First-principles data

I41/amd TiO₂ (anatase) as a freestanding (112) slab 6 cation layers thick, with 3 adsorbed H₂O per face in a 29 Å² surface unit cell
functional: LDA on r2SCAN+rVV10 geometries
remark: not checked against measurements; some molecules are loosely bound and turn easily; sensitive to the arrangement of H
abs. face-to-face vacuum-level offset: 0.01 eV

(101) surface of α-cristobalite SiO₂ with a single-silanol density of 4.9 nm⁻², etch step (*CH2)SiF2(CH3) + H2O(g) → *CH3 + SiF2(CH3)(OH)(g) (H2O breaking the last Si-C back bond), in-plane cell area of 1.63 nm²
functional: transition-state theory on HSE06-D3(BJ)//r2SCAN+rVV10 with a ωB97M-V cluster correction
remark: r2SCAN+rVV10 missed its lab check on barriers
common logarithm of the rate in s⁻¹ per empty site for crossing the barrier from the gas at 1 Torr and 25 °C: -27.3
common logarithm of the rate in s⁻¹ per empty site for crossing the barrier from the gas at 1 Torr and 250 °C: -15.0
common logarithm of the rate in s⁻¹ per empty site for crossing the barrier from the gas at 1 Torr and 600 °C: -8.3
log10 of the rate constant in s⁻¹ for reaction from the adsorbed state at 25 °C: -27.0
log10 of the rate constant in s⁻¹ for reaction from the adsorbed state at 250 °C: -10.2
log10 of the rate constant in s⁻¹ for reaction from the adsorbed state at 600 °C: -1.3

freestanding (101)-oriented tetragonal Hf₀.₅Zr₀.₅O₂ (P42/nmc) thin film with a thickness of 5 cation layers, indices for lattice parameters 3.6, 3.6 and 5.2 Å, cation planes alternately Hf and Zr, ε_biaxial = +3%, pristine surfaces
functional: r2SCAN+rVV10
remark: not checked against measurements; it may have no barrier to the lower form; only metastable
tensile surface stress along the 7.37 Å in-plane lattice vector (compression negative): 2.41 N/m
surface stress τ transverse to the 7.37 Å unit-cell edge (τ > 0 tensile): 2.27 N/m
magnitude of the shear component of the surface stress along the 7.37 Å axis: 0.44 N/m

the gas-phase dissociative ionization e⁻ + RuH(PF3)4 → RuH(PF3)3 + PF3⁺ + 2 e⁻
functional: B2GP-PLYP-D3(BJ)//ωB97X-D3(BJ)
remark: not checked against measurements
thermodynamic threshold (T = 0 K): 13.27 eV

orthorhombic titanium disilicide (No. 70), isolated 0.41 nm thick (010) slab, slab of 6 atomic planes with two silicon-terminated surfaces, each cut 0.72 Å above the next titanium plane, indexed with a shortest and c longest
functional: RPBE on rescaled r2SCAN geometries
remark: partly reconstructed from the ideal cut
electronic density of states at the Fermi energy, N(EF): 0.444 states/(eV atom)

Ge–O bond cleavage in Ge(OH)₃-OGe(OH)₃ (a cluster model of GeO₂) by H₂O₂ in aqueous solution with the reagent's O–O bond left intact, 3 additional explicit water molecules, 1 M etchant, associative mechanism
functional: ωB97M-V/C-PCM//B3LYP-D4
remark: this method missed its lab check; the change with temperature is unreliable
log₁₀(k_TST/s⁻¹) per bond (80 °C, [etchant] = 1 M): 3.8

N on O's site in amorphous In-Zn oxide (In:Zn = 2:1), at an O site originally bonded to In at 2.10 Å, In at 2.18 Å, In at 2.26 Å, In at 2.26 Å
functional: r2SCAN meta-GGA
remark: a learned potential made the glass; not checked against measurements, and a related check on crystals missed; a single hole may be bound too weakly; one site in one model
effective Hubbard correlation energy U of the defect: -0.42 eV

HfO₂(1̄11) (monoclinic, clean surface), ordered monolayer of the thiol C11H25NS (R-SH → RS* + H*, R = 11-aminoundecyl, H* on a surface anion), molecules packed at 4.58 per nm², 2 to a cell
functional: optB88-vdW on rev-vdW-DF2 geometries
remark: not checked against measurements; protons moved, so the layer isn't quite the equation's product
energy change per molecule on reaction of the gas with the uncoated surface (negative if energy is released): -2.58 eV

AlN (wurtzite), Ca content 16.7% and Si content 16.7% of cation sites, (0001) film, 0% epitaxial strain, one Al₃₂Ca₈Si₈N₄₈ SQS supercell
functional: DFT (PBEsol)
remark: not checked against measurements
open-circuit longitudinal sound velocity along the c axis: 9.49 km s⁻¹

the gas-phase dissociative electron attachment e⁻ + IMe → C4H5N2⁻ (SMILES C[N+]1=[C-][N]C=C1) + CH3, parent molecule: 1,3-dimethylimidazol-2-ylidene
functional: B2GP-PLYP-D3(BJ)//ωB97X-D3(BJ)
remark: not checked against measurements
thermodynamic threshold (T = 0 K): 1.44 eV

amorphous In-Ga-Zn oxide (In:Ga:Zn = 1:1:2), O atom (bonded to 2 Ga and 1 Zn; 2.57 Å from the defect) at an O vacancy holding one H (charge -1; as H on metal; the missing O was bonded to 1 Ga and 2 Zn; nearest metals Ga at 1.8 Å, Zn at 2.0 Å, Zn at 2.6 Å, Zn at 3.2 Å and Zn at 3.7 Å)
functional: r2SCAN meta-GGA
remark: such values missed their lab check; a learned potential made the glass; it may ionize in a larger cell; metals trap two of the electrons, and in HSE06 such forms are almost never as stable as charge +1; includes a lasting rearrangement of the glass
nuclear quadrupole coupling constant C_Q of ¹⁷O: 5.45 MHz
EFG asymmetry parameter η: 0.34

InGaZnO₄ in the amorphous phase, O atom (bonded to 1 In, 1 Ga and 2 Zn; to 1 Ga and 2 Zn without the defect; 2.83 Å from the defect) at interstitial H (charge -1; as H on metal; nearest metals In at 1.8 Å, Zn at 2.0 Å, In at 2.2 Å, In at 2.7 Å and Zn at 2.8 Å)
functional: LAK on r2SCAN geometries
remark: such values missed their lab check; a learned potential made the glass; usually not the lowest form at this charge
nuclear quadrupole coupling constant C_Q of ¹⁷O: 3.22 MHz

antiparallel-stacked HfSe₂ bilayer in the AbC AcB configuration, anion positions in capital letters, lowest atomic plane first
functional: HSE06-D3(BJ) on r2SCAN+rVV10 geometries
remark: not checked against measurements
electrostatic potential jump from the vacuum below to the vacuum above: 51.4 mV

SiO₂/GaN structure with polar interfaces, N atom (bonded to 4 Ga at 1.91 to 2.08 Å; 2.3 Å from the defect's centre; 3.3 Å into the GaN from the interface at the N face (000-1) of GaN) at interstitial H (charge -1; 2.0 Å into the GaN from the interface at the N face (000-1) of GaN) in a stack
functional: HSE06 hybrid DFT
remark: one small model of the interface
nitrogen partial atomic charge (IAO scheme, ground state): -0.85 e

clean ruthenium (0001) surface, ordered monolayer of the thiol C7H8S (R-SH → RS* + ½ H2, R = benzyl)
functional: optB88-vdW on rev-vdW-DF2 geometries
remark: this kind of calculation missed its lab check
energetically most favorable coverage on a per-molecule basis (out of 3.17, 3.97 and 4.54): 3.17 molecules/nm²

gaseous Hf(OSi(CH3)(OSiH3)2)(CH3O)2Cp
functional: ωB97X-D3(BJ)
permanent electric dipole moment (μ): 2.24 D

gaseous (3-aminopropyl)triethoxysilane (APTES), N atom (bonded to 2 H and C), in the isolated-molecule limit
functional: r2SCAN+rVV10
d_N-H: 1.01 Å
d_N-C: 1.47 Å

SiH₃OCH(CH₂N(CH₃)₂)(CH₃) on the NiSi(111) surface terminated by both Ni and Si
functional: rev-vdW-DF2
remark: this method missed its lab check; some starts fell apart, so it may be short-lived
adsorption energy E_ads (negative = bound): -1.14 eV
formation energy against CH₄(g), NH₃(g), H₂O(g), SiH₄(g) and H₂(g): 2.69 eV

isolated neutral C–I atom pair, ΔE = E_pair − ΣE_atom, lowest electronic state identified
functional: scalar-relativistic ωB97M-V
remark: not checked against measurements
V(r = 0.5 Å): 695.0 eV
V(r = 0.6 Å): 400.5 eV
V(r = 0.7 Å): 242.0 eV
V(r = 0.8 Å): 153.6 eV
V(r = 0.9 Å): 100.4 eV
V(r = 1 Å): 65.88 eV

isolated GaN(112̄0) slab of 5 cation planes built from the P6_3mc wurtzite phase, zero adsorbate coverage
functional: r2SCAN+rVV10
remark: not checked against measurements
surface formation energy (mean of both faces): 2.19 J/m^2
total energy with respect to the bulk wurtzite structure (space group P63mc): 783.4 meV per cation
abs. face-to-face vacuum-level offset: 0.00 eV

dissociation of BClI into BI and Cl in the gas phase
functional: PBE0-D3(BJ)//ωB97X-D3(BJ)
remark: not checked against measurements
BDE at 0 K: 4.00 eV

a-InGaZnO (In:Ga:Zn = 2:1:1), In atom (bonded to 5 O; 3.76 Å from the defect) at an O vacancy holding two H (charge 0; as two H on metals; the missing O was bonded to 1 In, 1 Ga and 2 Zn; nearest metals In at 1.9 Å, Ga at 2.0 Å, Zn at 2.1 Å, Zn at 2.2 Å and Zn at 3.6 Å)
functional: LAK on r2SCAN geometries
remark: such values missed their lab check, which had only other elements; a learned potential made the glass
¹¹⁵In C_Q: 223 MHz

hydroxylated α-Al₂O₃(0001) substrate with 5.1 × 10¹⁴ terminal and 5.1 × 10¹⁴ bridging OH groups per cm², surface O atom (bonded to H and Al; level with the surface's top heavy atom; one of 7 alike)
functional: r2SCAN+rVV10
d_O-H: 0.96 Å
d_O-Al: 1.70 Å

TiN(111), with a full layer of O in the places of the next N, and H on one O in three, Cl atom (bonded to Ti of the surface) of reacted ClF3 (split into Cl (on Ti), 2 × F (on Ti) and HF (with H from the slab, with no bond to the surface)), coverage 1.08 per nm²
functional: RPBE ΔSCF on r2SCAN+rVV10 geometries
remark: its lab check passed, but had no case like this; an idealized termination; other products may be lower
Cl 2p3/2 XPS peak position on a Fermi-referenced binding-energy scale calibrated with one measured line: 197.82 eV